## CdZn3S4 (space group P3m1), (11-20) surface, 7.8 Å film
DFT-PBE results
surface energy: 0.32 J/m²

## body-centered cubic molybdenum, (110) slab, 8.9 Å film
PET-OMat-S (machine-learned potential) results
surface energy: 2.77 J/m²
experiment: Mo (Im-3m): mean surface energy 1.96 J/m² (at melting point)

## orthorhombic ordered Ga0.5Al0.5As (space group Pmn21, orthorhombic), (100) slab, 8.0 Å film
DFT-r2SCAN results
surface energy: 0.78 J/m²

## beta1-NiZn, (110) slab, 7.7 Å film
DFT-PBEsol results
remark: doubtful: it includes the strain energy of another functional's geometry
surface energy: 1.96 J/m²

## monoclinic ordered Hf0.5Ti0.5O2 (space group Pc, monoclinic), (010) slab, 14.8 Å film
DFT-r2SCAN results
remark: doubtful: it includes the strain energy of another functional's geometry
surface energy: 1.61 J/m²

## trigonal Ni9Al2Ge (space group P-3m1, trigonal), (0001) slab, 12.2 Å film
DFT-PBEsol results
surface energy: 2.29 J/m²

## hexagonal TaVN2 (space group P-6m2, hexagonal), (11-20) slab, 7.1 Å film
MACE-MPA-0 (machine-learned potential) results
surface energy: 1.97 J/m²

## orthorhombic MnCoSi (space group Pnma), (010) surface, 7.2 Å film
PET-OMat-S (machine-learned potential) results
surface energy: 2.44 J/m²

## 4H-Ag (space group P63/mmc), (0001) surface, 11.7 Å film
SCC-DFTB (tight binding) results
surface energy: 1.08 J/m²
experiment: Ag (Fm-3m): mean surface energy 1.12 J/m² (polycrystal)

## trigonal FeCo2 (space group P-3m1, trigonal), (0001) slab, 6.2 Å film
DFT (LDA) results
remark: doubtful: it includes the strain energy of another functional's geometry
surface energy: 3.26 J/m²

## trigonal CoPtNi (space group P3m1, trigonal), (11-20) slab, 5.3 Å film
EAM (force field) results
surface energy: 2.47 J/m²

## NaCl-type calcium selenide, (110) slab, 12.5 Å film
rVV10 results
remark: doubtful: it includes the strain energy of another functional's geometry
surface energy: 0.98 J/m²

## tetragonal Zr2N (space group P42/mnm, tetragonal), (001) slab, 4.9 Å film
PET-MAD-S 1.6 (machine-learned potential) results
surface energy: 2.39 J/m²

## Co2ZrSi2 (space group I4/mmm), (100) surface, 3.7 Å film
DFT-PBE results
remark: doubtful: it includes the strain energy of another functional's geometry
surface energy: 2.37 J/m²

## wurtzite beryllium oxide, (10-10) slab, 9.3 Å film
DFT-PBE results
remark: doubtful: it includes the strain energy of another functional's geometry
surface energy: 1.72 J/m²

## tetragonal hafnium silicate (space group P-421m, tetragonal), (100) slab, 9.0 Å film
PET-OMAD-S (machine-learned potential) results
surface energy: 0.63 J/m²

## monoclinic Ge4Si3C (space group Cm, monoclinic), (010) slab, 5.6 Å film
SCAN results
remark: doubtful: it includes the strain energy of another functional's geometry
surface energy: 0.96 J/m²

## marcasite-type RuSb2 (space group Pnnm), (010) surface, 10.0 Å film
DFT-r2SCAN results
surface energy: 1.20 J/m²

## TiMo2S4 (space group C2/m), (010) surface, 6.3 Å film
DFT-PBEsol results
surface energy: 1.14 J/m²

## ZnGeN2 (space group P21/c), (010) surface, 6.4 Å film
DFT (LDA) results
remark: doubtful: it includes the strain energy of another functional's geometry
surface energy: 1.53 J/m²

## tetragonal TaTiRu2 (space group P4/mmm, tetragonal), (110) slab, 6.6 Å film
DFT-r2SCAN results
remark: doubtful: it includes the strain energy of another functional's geometry
surface energy: 2.49 J/m²

## AgCu (space group C2/m), (001) surface, 8.6 Å film
MACE-MPA-0 (machine-learned potential) results
surface energy: 0.89 J/m²

## orthorhombic VTiSi2 (space group Cmmm, orthorhombic), (010) slab, 6.3 Å film
DFT (LDA) results
remark: doubtful: it includes the strain energy of another functional's geometry
surface energy: 1.61 J/m²

## Al3PAsSb (space group Cm), (010) surface, 4.1 Å film
revPBE results
remark: doubtful: it includes the strain energy of another functional's geometry
surface energy: 0.48 J/m²